First-principles data

| Compound | System | Method | Effective coordination number of Al | Mean bond length of aluminum atoms [Å] | Effective coordination number of Ge | Mean bond length of germanium atoms [Å] | Effective coordination number of Mg | Mean bond length of magnesium atoms [Å] |
|---|---|---|---|---|---|---|---|---|
| zinc blende AlN with Mg on 16.7% of the cation sites and Ge on 16.7% of the cation sites | stress-free, one quasi-random Al32Mg8Ge8N48 cell | r²SCAN+rVV10 | 3.9 | 1.890 | 3.9 | 1.877 | 4.0 | 2.035 |